CdI2-type TiCl<sub>2</sub>; MS2; spin moment of Ti 1.49 μB
TiOCl (Pmmn); r2SCAN+rVV10; spin moment of Ti 0.64 μB
TiBr2 (P-3m1); PBE0; spin moment of Ti 1.60 μB
Ti<sub>2</sub>Ga (P6<sub>3</sub>/mmc); rev-vdW-DF2; spin moment of Ti 0.00 μB
L10 TiRh; BEEF-vdW; spin moment of Ti 0.00 μB
α-TiPt; PBE; spin moment of Ti 0.00 μB
tistarite (Ti<sub>2</sub>O<sub>3</sub>); r2SCAN; spin moment of Ti 0.00 μB
perovskite YTiO<sub>3</sub>; HSE06; spin moment of Ti 0.67 μB; vs experiment: ordered moment 0.77 μB (powder, for Ti, low temperature, neutron diffraction)
η-Ti<sub>4</sub>Ni<sub>2</sub>O; BLYP; spin moment of Ti 0.15 μB; spin moment of Ni 0.08 μB
A15 Ti<sub>3</sub>Ir; AM05; spin moment of Ti 0.00 μB
B2 TiCo (Pm-3m); r2SCAN+D4; spin moment of Ti 0.26 μB; spin moment of Co 1.39 μB
TiOBr (Pmmn); r2SCAN+rVV10; spin moment of Ti 0.65 μB
half-Heusler TiCoSb; optB88-vdW; spin moment of Ti 0.00 μB; spin moment of Co 0.00 μB
Ti<sub>5</sub>Ge<sub>3</sub> (P6<sub>3</sub>/mcm); r2SCANh; spin moment of Ti 0.00 μB
Magnéli phase Ti<sub>4</sub>O<sub>7</sub>; PBE0; spin moment of Ti 0.66 μB
Na<sub>2</sub>Ti<sub>2</sub>Sb<sub>2</sub>O (I4/mmm); r2SCAN+D3; spin moment of Ti 0.51 μB
B19 TiPd (Pmma); rVV10; spin moment of Ti 0.00 μB
TiAu<sub>2</sub> (I4/mmm); rev-vdW-DF2; spin moment of Ti 0.41 μB
C14 TiCr<sub>2</sub>; revPBE+D3; spin moment of Ti 0.00 μB; spin moment of Cr 0.00 μB
Pd2TiIn (Fm-3m); LDA; spin moment of Ti 0.00 μB